HgCaO₂ (space group C2/m) was studied in DFT (LDA), where its compression modulus equals 83 GPa.
ordered CdS₀.₂Se₀.₂Te₀.₆ (space group Cm) was studied in Stillinger-Weber (force field), where its compression modulus equals 48 GPa.
ordered Ba₂Zn₀.₅Hg₀.₅As₀.₅P₁.₅ (space group P1) was studied in SevenNet-0 (machine-learned potential), where its compression modulus equals 31 GPa.
Within DFT-r2SCAN, ordered BeGeP₀.₅SbAs₀.₅ (space group P1) is found to have a compression modulus of 70 GPa.